Simulation summary

* ZrC (No. 225), Sn diffusion via vacancies, C-site substitutional–vacancy pair, vacancy also on the C site: RPBE on r²SCAN geometries (remark: the same calculation in r2SCAN missed its lab check) activation energy of diffusion at a fixed vacancy concentration 2.71 eV
* monoclinic HfO2 (No. 14), missing O atom next to Lu at the Hf position (VO–LuHf), O site, CN = 3 (Hf), d_avg = 2.08 Å, M = 0 μB (q = +1), 1 μB (q = 0), metastable at q = 0: HSE06 hybrid DFT transition level above valence band (+1/0) 3.97 eV, transition level below conduction band (+1/0) 1.75 eV
* (101)-oriented alpha-cristobalite SiO2 with a silanol number of 4.9 OH/nm2 (all single silanols), reaction O-SiH2(NMe2)* + H2O → O-SiH2(OH)* + HNMe2 (co-reactant's ligand exchange; following O-H* + SiH2(NMe2)2 → O-SiH2(NMe2)* + HNMe2; the grafted Si is bonded to one O of the surface), computational cell spanning 1.63 nm^2: transition-state theory on HSE06-D3(BJ)//r²SCAN+rVV10 with a CCSD(T) cluster correction (remark: r2SCAN+rVV10 missed its lab check on barriers) log10 of the rate of crossing the barrier in s⁻¹ (from the gas at 1 Torr, per free site, 100 °C) -1.0, log10 of the rate of crossing the barrier in s⁻¹ (from the gas at 1 Torr, per free site, 200 °C) -0.6, log10 of the rate of crossing the barrier in s⁻¹ (from the gas at 1 Torr, per free site, 300 °C) -0.4, log10 of the rate of crossing the barrier in s⁻¹ (from the gas at 1 Torr, per free site, 400 °C) -0.2, log10 of the rate constant of crossing the barrier in s⁻¹ (from the adsorbed state, 100 °C) 1.5, log10 of the rate constant of crossing the barrier in s⁻¹ (from the adsorbed state, 200 °C) 3.6
* subsurface interstitial H under the Si-terminated C49-TiSi2(021) surface, axes a < c < b, 1.2 H atoms/nm², most stable site up to 2.37 Å deep: rev-vdW-DF2 (remark: the real surface would probably be partly covered by its own adatoms) vibrational frequency of H in the fixed host (lowest of three modes) 503 cm⁻¹, vibrational frequency of H in the fixed host (middle of three modes) 1107 cm⁻¹, vibrational frequency of H in the fixed host (highest of three modes) 1189 cm⁻¹
* Zn2SnO4 (P4122) with Ti on 25% of the Sn sites (3.1×10²¹ cm⁻³), periodic array of neutral dopants, at the undoped r2SCAN lattice, no spin-orbit coupling: HSE06 on r²SCAN geometries (remark: not checked against measurements; other states lie between the host-like edges) theoretical gap between the doped cell's filled and empty bands (at the sampled k-points) 3.484 eV
* In2O3 with an amorphous structure, In atom (bonded to 5 O and 1 H; to 5 O without the defect; 2.08 Å from the defect) at interstitial H (charge -1; as H on metal; nearest metals In at 2.0 Å, In at 2.1 Å, In at 2.4 Å, In at 2.8 Å and In at 3.3 Å): HSE06 on r²SCAN geometries (remark: such values missed their lab check, which had only other elements; a learned potential made the glass; usually not the lowest form at this charge) quadrupole coupling C_Q of ¹¹⁵In -156 MHz
* the gas-phase ion-pair formation e⁻ + Te(NH2)(OtBu) → Te(NH2)⁻ + OtBu⁺ (rearranged) + e⁻: ωB97M-V//ωB97X-D3(BJ) (remark: not checked against measurements) thermochemical threshold energy at 0 K 6.63 eV
* gaseous TeMePh, name: methyl(phenyl)tellurium: ωB97M-V//ωB97X-D3(BJ) (remark: the ion is at best metastable) Te 5p share of the extra electron's orbital in the fragmented anion 87 %, C 2p share of the extra electron's orbital in the fragmented anion 11 %, root-mean-square radius of the extra electron's orbital in the fragmented anion 2.1 Å
* the aqueous cleavage of the Ge-O bond of Ge(OH)3-OGe(OH)3 (a cluster model of GeO2) by HF2⁻, 1 further explicit water, etchant at 1 mol/L, associative path: ωB97M-V/SMD//B3LYP-D4 (remark: this method missed its lab check; the change with temperature is unreliable; with so few waters the barrier may be far off) Gibbs energy barrier at 80 °C (largest rise from the reactants or any minimum reached first) 29.3 kJ/mol, log10 of the Eyring rate per bond in s⁻¹ (80 °C, 1 mol/L of etchant) 8.5
* wurtzite GaN (P63mc), Cd on Ga's site next to S on N's site, charge +1, spin 1/2, about C1 symmetry, nucleus: Ga with 4 N at 1.93 to 1.95 Å, 1.95 Å from the atom with the most spin, the higher in isotropic coupling's size of 2 such: PBEsol on HSE06 geometries quadrupole coupling eQVzz/h of ⁶⁹Ga 6.02 MHz, net spin on the atom (in its Voronoi cell) -0.001 electrons
* InAs (F-43m) at a substitutional Hg doping level of 2.8×10²⁰ cm⁻³ (In-site dopant fraction x = 1.56%), non-SOC calculation, ordered array of charge-neutral dopants, undoped r2SCAN+rVV10 cell parameters: LAK on r²SCAN geometries (remark: the same calculation in HSE06 missed its lab check) theoretical change in the band gap (undoped host with as many holes in jellium) 0.002 eV, rise of the absorption edge (undoped host with as many holes in jellium) 0.242 eV, optical effective mass (undoped host with as many holes in jellium) 0.484 m_e, unscreened plasma energy (undoped host with as many holes in jellium) 0.890 eV
* an extra Ag atom in amorphous TiO2, charge +2, Fermi level at mid-gap, mean over cells' lowest sites: HSE06 on r²SCAN geometries (remark: not checked against measurements; a learned potential made the glass; charge or spin leaves the guest in some cells) solution energy (against a free Ag atom) -1.76 eV
* reaction cyclo[CH(SiH)CHCHCHCH]* → cyclo[CH(Si)CHCHCHCH]* + H* on Si-terminated HfSi(210) (axes b < c < a): rev-vdW-DF2 Si-H distance in the transition state (breaking bond) 2.27 Å, magnitude of the transition state's imaginary frequency (rigid slab) 742 cm-1, net Bader charge on the adsorbate in the transition state -0.82 e, zero-point correction to the forward barrier -0.07 eV
* P substituting for Si near the interface between Si4O5N2 and Si(001), 1.6 Å into the amorphous Si4O5N2 from interface 2, at a site bonded to 1 N + 3 O, Fermi level at the VBM of Si, against black P and Si: HSE06 hybrid DFT (remark: one site in one model; not checked against measurements) formation energy (charge +1) 2.22 eV
* β-Si3N4(0001) covered with NH2 (6.0 nm⁻²) and NH (6.0 nm⁻²), band of the rock of CH3 bonded to O (4 modes per cell) at the reacting site after the step N-H* + Si(nPr)(OMe)3 → N-Si(nPr)(OMe)2* + MeOH, slab model with a cell area of 1.5 nm²: r²SCAN+rVV10 (remark: such values missed their lab check in r2SCAN+rVV10; the product may have lower forms) harmonic wavenumber of the band's lowest mode 1175 cm-1, harmonic wavenumber of the band's highest mode 1202 cm-1
* a parallel bilayer of GaS in AbbA BccB stacking, at +4% biaxial strain, sites lettered from the bottom, anions in capitals: HSE06-D3(BJ) on r²SCAN+rVV10 geometries (remark: not checked against measurements) electrostatic potential step (vacuum above minus below) 8.4 mV
* TiTaN2 (No. 141), F at a vacancy trap on the N sublattice, F environment Ta_3Ti_3N_12, vacancy formation included, chemical potentials: F from F2 gas, removed N from the pure element: r²SCAN+rVV10 on rescaled r²SCAN geometries (remark: not checked against measurements; the real crystal is probably full of vacancies, unlike this ideal one) solution energy (without zero-point energy) -0.24 eV, solution energy (with zero-point energy from r2SCAN) -0.24 eV
* activated complex in the gas-phase protolytic reaction between SiH2Cl2 and HBr that yields SiH2BrCl and HCl, singlet PES: ωB97X-D3(BJ) Si-Cl distance (breaking bond) 2.37 Å, Si-Cl Mayer bond order (breaking bond) 0.61, H-Br distance (breaking bond) 2.04 Å, H-Br Mayer bond order (breaking bond) 0.19, Si-Br distance (forming bond) 2.50 Å, Si-Br Mayer bond order (forming bond) 0.74
* zinc-blende GaAs (F-43m), As on Ga's site next to Ga on As's site, charge -1, spin 1/2, about C3v symmetry, nucleus: Ga with 4 As at 2.44 to 2.46 Å, 2.46 Å from the atom with the most spin, mean of 6 alike: HSE06 hybrid DFT (remark: this charge is never the stable one; rough, as it's sensitive to the k-mesh; the isotropic part lacks core polarization) isotropic ⁶⁹Ga hyperfine coupling a 35.4 MHz, axial ⁶⁹Ga hyperfine coupling b (A∥ = a + 2b) 2.72 MHz
* the reaction Co(CO)3(NO)* → Co(CO)2(NO)* + CO* on Al/Co-terminated CoAl(110) precovered with 14.3 Al per nm², 0.91 nm² cell: optB88-vdW//rev-vdW-DF2 (remark: the same calculation in rev-vdW-DF2 missed its lab check on clean surfaces' barriers; the surface itself rearranges; only an estimate, as no saddle converged) energy of the transition state relative to the gas-phase reactant -2.79 eV, energy of the transition state less that on the clean surface, both relative to the gas -0.13 eV
* clean germanium (001) surface with a 2×1 reconstruction, reaction PH2C(CH3)3(g) → PHC(CH3)3* + H* (dissociative adsorption) at the two atoms of one dimer (bare Ge and bare Ge), 2.56 nm² simulation cell: RPBE//r²SCAN+rVV10 (remark: r2SCAN+rVV10 missed its lab check on barriers) activation barrier (from the adsorbed state) 0.79 eV, transition-state energy (relative to the separated reactants) 0.40 eV, reverse barrier 0.89 eV
* amorphous In-Ga-Zn oxide (In:Ga:Zn = 2:1:3), O atom (bonded to 1 In, 1 Ga and 2 Zn; 2.69 Å from the defect) at an O vacancy holding two H (charge 0; as two H on metals; the missing O was bonded to 3 In and 1 Zn; nearest metals In at 2.0 Å, Zn at 2.3 Å, In at 2.5 Å, In at 2.5 Å and Zn at 2.6 Å): r2SCAN meta-GGA (remark: such values missed their lab check; a learned potential made the glass) quadrupole coupling C_Q of ¹⁷O -2.50 MHz, field-gradient asymmetry η 0.41
* pristine monoclinic ZrO2(-111), C atom (bonded to 2 H, C and Ga; C-C 1.53 Å, C-Ga 1.99 Å) of intact adsorbed GaEt3, 0.75 nm⁻² coverage: r²SCAN ΔSCF on r²SCAN+rVV10 geometries (remark: its lab check passed, but had no case like this) core-level C 1s binding energy (from the vacuum level of the adsorbate-free surface, calibrated to one measured line) 288.21 eV
* 3C-SiC, Mn at the Si position (MnSi), 3C polytype, charge -1, spin 2, about Cs symmetry, nucleus: Mn with 4 C at 2.01 to 2.02 Å, part of the defect and with the most spin: r²SCAN on HSE06 geometries (remark: not checked against measurements) quadrupole coupling eQVzz/h of ⁵⁵Mn 25.7 MHz
* reaction [Cu(H2O)4]⁺ + C9H6NO⁻ ⇌ [Cu(C9H6NO)(H2O)] + 3 H2O in aqueous solution, ligand, in any protonation state: 8-hydroxyquinolinate: LC-ωPBE-D3(BJ)/SMD//B3LYP-D4 with no outer waters (remark: the same calculation in ωB97M-V/SMD missed its lab check; the method's mean absolute error on like measurements is 10.4 log units) log10 of the binding constant at 25 °C 16.7
* reactant complex of the gas-phase abstraction Ni(dmap)2 + OH → Ni(CH3N(CH2)CH2CH(CH3)O)(dmap) + H2O, doublet; dmap: 1-dimethylamino-2-propoxide: ωB97X-D3(BJ) entropy at 298 K and 1 bar relative to the separated reactants -147.6 J/(mol K), Ni-O distance (additional bond between the two reactants) 1.95 Å, Ni-O Mayer bond order (additional bond between the two reactants) 0.78, total Hirshfeld charge on the first reactant's atoms 0.31 e, net spin population on the first reactant's atoms 0.76
* the gas-phase ligand exchange Cu(P(CH3)3)(acac) + Zn(C2H5)2 → Cu(P(CH3)3)(C2H5) + Zn(C2H5)(acac), acac: acetylacetonate: transition-state theory with Eckart tunneling on ωB97M-V//ωB97X-D3(BJ) (remark: not checked against measurements; a lower saddle may exist; overstated, as the saddle lies below the reactants; another path may be far faster) log10 of the rate constant in cm³ molecule⁻¹ s⁻¹ (100 °C, high-pressure limit) -13.6, log10 of the rate constant in cm³ molecule⁻¹ s⁻¹ (200 °C, high-pressure limit) -14.4, log10 of the rate constant in cm³ molecule⁻¹ s⁻¹ (300 °C, high-pressure limit) -14.8, log10 of the rate constant in cm³ molecule⁻¹ s⁻¹ (400 °C, high-pressure limit) -15.1
* Cd-doped InAlP2 (P-4m2, 6.25% of In sites substituted, 6.8×10²⁰ cm⁻³), ordered alloy, periodically repeated neutral dopants, lattice constants fixed at the undoped r2SCAN values, no SOC: r2SCAN meta-GGA (remark: the same calculation in HSE06 missed its lab check) optical effective mass of the holes 0.687 m_e, unscreened plasma energy 1.17 eV
* zinc-blende GeSi, Cu interstitial (Cu(i)), ordered structure, +1 charge state: HSE06 (partly with r²SCAN force constants) + T-matrix (remark: not checked against measurements; the real, disordered material conducts heat much less well) lowest resonant phonon-scattering frequency (sharp or broad, from the scattering phase shifts) 1.9 THz
* oxygen-vacancy–sulfur complex near the interface of an amorphous SiO2 film on amorphous InGaZnO4, 0.8 Å from interface 1 on the amorphous InGaZnO4 side: HSE06 hybrid DFT (remark: one site in one model; a metastable level; the glass itself may hold the carrier; the passivant doesn't stay bonded at the defect; includes a wider rearrangement of the stack; an unsure charge correction; its depth differs with its charge; this method missed its lab check) transition level above valence band of amorphous InGaZnO4 (+5/+4) 1.72 eV
* interstitial O atom in the vicinity of the a-HfO2/a-SiO2 interface, host a-HfO2, depth from interface 2: 3.4 Å, bonded neighbors: 2 O at q = +2, 4 Hf at q = -2: HSE06 hybrid DFT (remark: one site in one model; a metastable level; not converged with the cell's size; its depth differs with its charge; this method missed its lab check) transition level above valence band of amorphous HfO2 (+2/+1) 1.32 eV, transition level below conduction band of amorphous HfO2 (+2/+1) 4.24 eV, transition level above valence band of amorphous SiO2 (+2/+1) 1.84 eV, transition level below conduction band of amorphous SiO2 (+2/+1) 5.63 eV
* aqueous cleavage of the Ge-O bond in Ge(GeH3)(OH)2-OGeH3 (cluster model of germanium's native oxide) by HCl, with 3 extra water molecules treated explicitly, 1 mol L⁻¹ preassembled etchant, via an associative pathway: LC-ωPBE-D3(BJ)/SMD//B3LYP-D4 (remark: this method missed its lab check) Gibbs energy of the reactant complex relative to the separated reactants (25 °C) 7.8 kJ/mol, Gibbs energy of the first transition state relative to the separated reactants (Ge-Cl forms and H transfer, 25 °C) 19.7 kJ/mol, Gibbs energy of the intermediate relative to the separated reactants (adduct, 25 °C) 15.2 kJ/mol, Gibbs energy of the second transition state relative to the separated reactants (Ge-O breaks, 25 °C) 20.4 kJ/mol, Gibbs energy of the product complex relative to the separated reactants (25 °C) 11.0 kJ/mol